* Cu2CoF8 in P-1: r2SCAN+U+rVV10 Co quadrupolar coupling constant C<sub>Q</sub> (absolute value) 193 MHz, highest NQR transition frequency for Co 40.2 MHz